Simulation summary

At the DFT (r2SCAN) level, a neutral Ta vacancy (site 5 of 8) in Ta11Mo5 (Pm) (32-atom cell, Ta-rich) shows an E_f of 2.97 eV.